Calculated properties

We ran transition-state theory on r2SCAN+rVV10 on the reaction O-H* + Ru(EtCp)2 → O-Ru(EtCp)* + EtCpH (Ru(EtCp)2 = bis(ethylcyclopentadienyl)ruthenium) at a full inhibitor layer of 1,2,4-triazole (bound by triazole + OH* → C2H2N3* + H2O; 3.4 per nm²), less one molecule per cell, on amorphous SiO2 with 4.1 OH per nm² (1.45 nm² cell, gas at 10 Pa) (remark: not checked against measurements; one patch of a glass that a learned potential made; the slab has a lower form; with estimated vibrations) and found that its log10 of the desorption rate constant of the gaseous product in s⁻¹ at 250 °C is 6.4 and its log10 of the reactive sticking probability at 250 °C is -20.6. When the reaction N-H* + SiMe2(NMe2)2 → N-SiMe2(NMe2)* + HNMe2 (SiMe2(NMe2)2 = bis(dimethylamino)dimethylsilane) on amorphous Si3N4 with 4.3 NH2 and 4.3 NH per nm² (1.16 nm² cell, gas at 10 Pa) is calculated with transition-state theory on ωB97M-V//r2SCAN+rVV10 (remark: not checked against measurements; its edge-sharing tetrahedra may be unusually reactive; one patch of a glass that a learned potential made; the slab has a lower form), the log10 of the desorption rate constant of the gaseous product in s⁻¹ at 250 °C is 12.9.